Calculated properties

We ran r2SCAN+rVV10 on tetragonal (P42/nmc) ZrO₂ co-doped with 6.25 at.% Sr and 12.5 at.% Nb (cation basis) (stress-free, one quasi-random Zr26Nb4Sr2O64 cell) (remark: the tetragonal cell is distorted, and is tetragonal only on average) and found that its mass per unit volume is 5.906 g/cc and its effective IR-active phonon frequency is 230 1/cm.
We ran HSE06 on r2SCAN+rVV10 geometries on wurtzite-structure AlN containing 4.17 at.% boron and 4.17 at.% lutetium relative to total cations (stress-free, one quasi-random Al44B2Lu2N48 cell, lowest unconstrained path found for polarization reversal in 48 formula units) and found that its calculated band gap E_g (at the transition state) is 4.91 eV.
We ran r2SCAN+rVV10 on the reaction O-H* + TiCl4 → O-TiCl3* + HCl (first ligand exchange) on amorphous Al₂O₃ surface bearing 7.2 OH groups per nm² (1.11 nm² cell) (remark: one patch of a glass that a learned potential made; other bonds change too) and found that its transition-state interatomic distance of the H–Cl bond made in the reaction is 1.69 Å, its transition-state interatomic distance of the Ti–O bond made in the reaction is 1.84 Å, its R(O-H) in the transition-state geometry, bond broken is 1.11 Å, its R(Ti-Cl) in the transition-state geometry, bond broken is 3.13 Å and its lower bound on ν_imag at the transition state is 86 1/cm.
We ran r2SCAN + T-matrix on O-site As in ZnInGaO₄ (space group R3m) (ordered model, (1 Ga + 3 Zn)-coordinated O site, charge -1) (remark: not checked against measurements; the defect's scattering is probably a little low; a charged defect's resonance can depend on the cell's size; the change in the bonds probably reaches beyond the atoms calculated; the real, disordered material conducts heat much less well) and found that its minimum resonant phonon-scattering frequency, sharp or broad, from the phase shifts δ(ω) is 2.1 THz.
We ran r2SCAN with half a core hole on an O atom (neighbours Ga at 1.92 Å (which has 4 O), Ga at 2.00 Å (5 O), In at 2.32 Å (6 O), In at 2.34 Å (6 O); 2.5 Å from the defect) at an O vacancy (charge +2; the missing O was bonded to 3 In and 1 Ga; nearest metals In at 2.0 Å, In at 2.0 Å, Ga at 2.2 Å, In at 2.6 Å and Ga at 3.7 Å) in a-InGaO (In:Ga = 3:1) (remark: such values missed their lab check; a learned potential made the glass) and found that its O K-edge NEXAFS onset shift referenced to the same atom without the defect is -0.02 eV and its shift in the center of gravity of the O K-edge absorption relative to the same atom without the defect is 0.02 eV.
When an O vacancy with added N near the interface of orthorhombic Hf0.5Zr0.5O2(100) on amorphous Al2O3 (0.7 Å into the amorphous Al2O3 from interface 1) is calculated with r²SCAN (remark: one site in one model; a metastable level in HSE06; the glass itself may hold the carrier; the defect moves or rebonds away from this site; includes a wider rearrangement of the stack; the same calculation in HSE06 missed its lab check), the ε(+3/+2) − E_VBM (orthorhombic Hf₀.₅Zr₀.₅O₂) is 0.74 eV.
We ran r²SCAN on an O atom (bonded to 2 In and 1 Zn; 2.66 Å from the defect) at an O vacancy holding one H (charge -1; as H on metal; the missing O was bonded to 3 In; nearest metals In at 2.0 Å, In at 2.1 Å, In at 2.3 Å, In at 3.1 Å and In at 3.3 Å) in amorphous In-Ga-Zn oxide (In:Ga:Zn = 4:1:1) (remark: such values missed their lab check; a learned potential made the glass; metals trap two of the electrons, and in HSE06 such forms are almost never as stable as charge +1; includes a lasting rearrangement of the glass) and found that its ¹⁷O quadrupolar coupling constant C_Q is 6.20 MHz and its EFG asymmetry parameter η is 0.18.
We ran PBEsol on r2SCAN+rVV10 geometries on a freestanding HfO₂ membrane with (1̄01) faces and 8 cation layers, derived from the monoclinic P21/c polymorph (with 3 NH3 taken up on each face per 35 Å² cell) (remark: not checked against measurements; some molecules are loosely bound and turn easily; sensitive to the arrangement of H) and found that its magnitude of the vacuum-level offset between the two faces is 0.01 eV.
When wurtzite ZnO with Cd on 8.33% of the cation sites ((0001) film at -1% biaxial strain, one quasi-random Zn44Cd4O48 cell) is calculated with r²SCAN (remark: the same calculation in HSE06 missed its lab check), the calculated band gap E_g (counting any defect levels) is 1.07 eV.
We ran r2SCAN+rVV10 on an O atom (in CO; bonded to C) of reacted Mo(CO)6 (split into C5MoO5 (on Cu) and CO (on Cu)) on bare Cu(100) (coverage 0.99 per nm²) (remark: other products may be lower) and found that its d_O-C is 1.19 Å and its height z (z = 0 at the top heavy atom of the adsorbate-free surface) is 2.4 Å.
We ran HSE06 ΔSCF on r2SCAN+rVV10 geometries on a Cl atom (bonded to Si; accepting 2 H bonds from O) of intact adsorbed Si2Cl6 on (0001) face of beta-Si₃N₄ bearing 6.0 OH and 6.0 NH species per square nanometre (coverage 0.67 per nm²) (remark: its lab check passed, but had no case like this; the surface is metastable, as it has a lower form; partly dissociated, with a bond stretched by over 18%; a bond of the surface opens) and found that its BE(Cl 2p3/2) relative to E_vac of the surface prior to adsorption (single-line experimental calibration) is 203.73 eV.
When an O vacancy (charge 0; 3.9 Å into the amorphous SiO2 from the interface at the Si face (0001) of 4H-SiC; nearest its centre are Si at 1.5 Å, Si at 1.6 Å and O at 2.5 Å) in a stack of nitrided SiO2 on the polar faces of 4H-SiC is calculated with PBEsol on HSE06 geometries (remark: atoms' shifts narrowly missed their lab check; one small model of the interface), the defect-induced N 1s BE shift in the initial-state approximation (one atom, 3.0 Å from the defect center) is 0.00 eV, the defect-induced O 1s BE shift in the initial-state approximation (one atom, 3.2 Å from the defect center) is 0.02 eV, the defect-induced O 1s BE shift in the initial-state approximation (one atom, 3.3 Å from the defect center) is 0.09 eV, the defect-induced Si 2p BE shift in the initial-state approximation (one atom, 3.6 Å from the defect center) is -0.01 eV, the defect-induced Si 2p BE shift in the initial-state approximation (one atom, 3.8 Å from the defect center) is -0.05 eV and the defect-induced O 1s BE shift in the initial-state approximation (one atom, 3.9 Å from the defect center) is 0.06 eV.
When the Fe interstitial in luzonite Ga₀.₇₅Al₀.₂₅As (space group P4̄3m) (an ordered alloy) is calculated with HSE (remark: a lower state may be missing; less sure for a partly filled d or f shell; a charge may not be stable; this method missed its lab check), the (1+/2+) defect level above the top of the valence band is 0.24 eV and the (1+/2+) defect level below the bottom of the conduction band is 1.44 eV.
When one Ar atom in Y₂O₃ glass (at one cell's lowest site, centred 2.14 Å from the nearest atom of the undisturbed glass, closest contact Ar to Y 2.73 Å, at rest) is calculated with r2SCAN+rVV10 (remark: a learned potential made the glass; bonds of the glass change), the harmonic wavenumber ν̃ of the highest-frequency guest mode in a rigid glass matrix is 220 1/cm, the harmonic wavenumber ν̃ of the 2nd highest guest mode in a rigid glass matrix is 160 1/cm and the rigid-host harmonic frequency ω of guest mode 3 (in descending order of frequency) is 130 1/cm.
When thermal ALD of molybdenum films on Mo(110) from Mo(CO)₆, with N₂H₄ as the second reactant (doses: 10 Pa for 2 s then 100 Pa for 10 s, with 5 s purges) is calculated with a mean-field microkinetic model on RPBE//rev-vdW-DF2 (worse than guessing on published processes) (remark: this model missed its lab check; the model has no sink for the precursor's carbon, so any that stays limits growth; saturation is unsure, as dense layers rebuild the surface; unlimited, CVD-like growth from an endless supply of gas, with solid Mo2C favoured; not yet steady), the net Mo atom uptake per ALD cycle at 400 °C is 950 atoms/nm².
We ran harmonic transition-state theory on RPBE//rev-vdW-DF2 on Al(C₂H₅)₂F* → Al(C₂H₅)F* + C₂H₅* on Al-terminated Ni₂Al₃(101̄1) and found that its log10(k_1/s⁻¹), forward step, T = 200 °C is 7.6, its log10(k_1/s⁻¹), forward step, T = 300 °C is 8.4, its log10(k_1/s⁻¹), forward step, T = 400 °C is 8.9, its log10 of the backward rate constant in site⁻¹ s⁻¹ at 300 °C and unit coverages is 5.5 and its common logarithm of the reaction probability per molecule striking the surface from the gas at 300 °C is -0.8.
We ran r2SCAN ΔSCF on r2SCAN+rVV10 geometries on a Si atom (bonded to N and 3 C) of intact adsorbed SiMe3(NMe2) on hexagonal La₂O₃ with a bare (0001) surface (coverage 0.83 per nm²) (remark: not checked against measurements; a little less sure, as it converged slowly) and found that its Si 2p3/2 binding energy shift with respect to Si bound to one N and 3 C in gaseous (dimethylamino)trimethylsilane is -0.28 eV and its ΔE_FS(Si 2p3/2) relative to Si bonded to N and 3 C in gaseous (dimethylamino)trimethylsilane is -0.96 eV.
When the reactant complex of the gas-phase protonolysis Pt(acac)2 + (CH₃)₃CNH₂ → Pt((CH₃)₃CNH)(acac) + Hacac (singlet; Hacac: acetylacetone (enol), acac: acetylacetonate) is calculated with ωB97M-V//ωB97X-D3(BJ) (remark: not checked against measurements), the relative enthalpy at 298 K (vs. separated reactants) is -33.5 kJ mol⁻¹.
When AlCl2F on Al/Ir-terminated IrAl(110) with 11.7 preadsorbed F atoms/nm² (1.02 nm² of surface per periodic cell) is calculated with rev-vdW-DF2 (remark: the surface itself rearranges; an adsorbed state may be short-lived; the layer has a lower arrangement that the search missed; may include a further rebuilding of the surface), the shortest Al–Ir bond length between adsorbate and surface is 2.46 Å, the shortest bond between an Al atom of the adsorbate and an Al atom of the surface is 2.84 Å, the shortest Cl–Al bond length between adsorbate and surface is 2.44 Å, the shortest Cl–Ir bond length between adsorbate and surface is 2.56 Å, the shortest F–Al bond length between adsorbate and surface is 1.80 Å and the largest Al-Cl bond length inside the adsorbate is 2.42 Å.
We ran DD-PBE0 on HSE06 geometries on a pair made of Si-site Ga and C-site Cl in 4H-SiC (space group P6₃mc) (4H polytype, charge +1, spin 1/2, on the hexagonal site of C and the hexagonal site of Si, about Cs symmetry, nucleus: Si with 4 C at 1.87 to 1.90 Å, 3.15 Å from the atom with the most spin, mean of 2 alike) and found that its spin density integrated over the atom's Voronoi cell is 0.014 electrons.
We ran GGA-PBEsol on random substitution of aluminum by silver in Al (space group Fm3̄m) (2.9 per 100 lattice sites) and found that its d_min(Ag–Ag) is 2.91 Å, its smallest separation between any silver atom and its nearest aluminum neighbour is 2.80 Å and its d_min(Al–Al) is 2.82 Å.
When an O atom (bonded to 1 In and 3 Zn; 3.26 Å from the defect) at an O vacancy holding one H (charge +1; as H on metal; the missing O was bonded to 1 Ga and 2 Zn; nearest metals Ga at 1.8 Å, Zn at 2.1 Å, Zn at 2.8 Å, Zn at 3.2 Å and Zn at 3.3 Å) in amorphous In-Ga-Zn-O (In:Ga:Zn = 1:1:4) is calculated with LAK on r2SCAN geometries (remark: such values missed their lab check; a learned potential made the glass), the ¹⁷O quadrupolar coupling constant C_Q is 3.39 MHz.
We ran r²SCAN on interstitial O in β-Ga2O3 (space group C2/m) (net spin 1 μB at charge -1 and 0 μB at charge -2, in a metastable form at charge -2) (remark: one charge is never the lowest (negative U); a lower electronic state was found; the carrier changes its orbital on the way; such barriers missed their lab check, and real ones can be far lower) and found that its classical electron capture barrier at charge -1 from the configuration coordinate diagram is 0.22 eV and its electron capture barrier from Marcus theory (initial charge state -1) is 0.14 eV.
When AlCpCl2 adsorbed on Al/Ru-terminated RuAl(110) is calculated with rev-vdW-DF2 (remark: this method missed its lab check on binding energies; an adsorbate's ring lies on the surface, and has nearly left its metal), the harmonic Gibbs free energy of adsorption at 10 Pa and 200 °C is -2.01 eV, the harmonic Gibbs free energy of adsorption at 10 Pa and 300 °C is -1.70 eV and the harmonic Gibbs free energy of adsorption at 10 Pa and 400 °C is -1.40 eV.
We ran harmonic transition-state theory on rev-vdW-DF2 on the Al(C₂H₅)₃* → Al(C₂H₅)₂* + C₂H₅* step on a mixed Al/Rh-terminated RhAl(110) slab carrying 4.0 co-adsorbed C₂H₅ per nm² beforehand (1.01 nm² cell) (remark: this method missed its lab check on clean surfaces' barriers; it may split as it lands; the barrier may be too high, as the path starts above the reactants' lowest state; the layer rearranges into a higher form than its reference, and a lower one may exist; the saddle is mainly another motion than the bond's breaking; may be too fast, as any rise to the separated fragments isn't counted) and found that its log10(k_1/s⁻¹), forward step, T = 200 °C is 4.5, its log10(k_1/s⁻¹), forward step, T = 300 °C is 5.9 and its log10(k_1/s⁻¹), forward step, T = 400 °C is 6.9.
We ran optB88-vdW//rev-vdW-DF2 on the reaction N2O* → NO* + N* on Ru(0001) precovered with 3.1 Me-amd per nm² (1.59 nm² cell, Me-amd: N,N'-dimethylacetamidinate) (remark: the same calculation in rev-vdW-DF2 missed its lab check on clean surfaces' barriers; the clean surface's cell may differ in width) and found that its ΔE_a,app (covered − clean), with gas-phase reference states is 0.12 eV.
When an O atom (of a hydroxyl; neighbours Ga at 1.90 Å (which has 4 O), Ga at 2.06 Å (5 O); H at 0.977 Å; 0.98 Å from the defect) at interstitial H (charge +1; as a hydroxyl; nearest metals Ga at 2.4 Å, Ga at 2.6 Å, Ga at 2.9 Å, Ga at 2.9 Å and In at 3.1 Å) in a-InGaO (In:Ga = 1:5) is calculated with r²SCAN (remark: such values missed their lab check; a learned potential made the glass; includes a lasting rearrangement of the glass), the ¹⁷O quadrupolar coupling constant C_Q is 6.40 MHz and the EFG asymmetry parameter η is 0.57.
When Nb-site Mg in Nb₂N (space group P3̄1m) (rich limits set by the pure elements or spontaneous vacancies, ignoring other compounds) is calculated with r²SCAN (remark: not checked against measurements), the solution energy of Mg under Nb-rich conditions, relative to bulk Mg is 1.14 eV and the solution energy of Mg under N-rich conditions, relative to bulk Mg is -0.44 eV.
When the Hf-O bond-breaking step in wet etching of HfO₂ (modeled by the Hf(OH)₃-OHf(OH)₃ cluster) by liquid water (4 further explicit waters, in pure water, hydrolysis) is calculated with ωB97M-V/C-PCM//B3LYP-D4 (remark: this method missed its lab check; the change with temperature is unreliable; the metal has fewer neighbors than in many solids, so may react far more easily than its film; the metal may hold too few waters; ωB97M-V's barriers on metals are below measured ones; forms with a further bridge, which can be much lower, were left out), the log10 k (Eyring, per bond, k in s⁻¹, 80 °C, pure water) is 4.0 and the log10 k (Eyring, per bond, k in s⁻¹, 160 °C, pure water) is 5.6.
When a single Zr_Si substitution in the top atomic plane of the Si-terminated (011) surface of MnP-type RhSi (axes b < a < c) is calculated with BEEF-vdW on rescaled rev-vdW-DF2 geometries (remark: the same calculation in rev-vdW-DF2 missed its lab check on pure metals), the substitution energy of Zr for Si relative to bulk Zr and bulk Si is 0.36 eV.
When the CH₃Cl* → CH₃* + Cl* step on the (001) face of Al/Cu-terminated η2-CuAl, indexed with b < c < a is calculated with r2SCAN+rVV10//rev-vdW-DF2 (remark: not checked against measurements), the reaction energy at infinite separation of the adsorbed species is -2.26 eV.
When an O vacancy near the interface of HfO2 on Si(001) (6.5 Å into the amorphous HfO2 from interface 1, the upper (001) face of Si against HfO2, total charge 0, reaction: the O vacancy + H2 → 2 H on its cations) is calculated with HSE (remark: one path at one site in one model; the start was held apart, and is no minimum; the H2 is bound to the site; a doubtful saddle; no saddle lies above both ends; not checked against measurements), the E_a (forward) is 0.00 eV.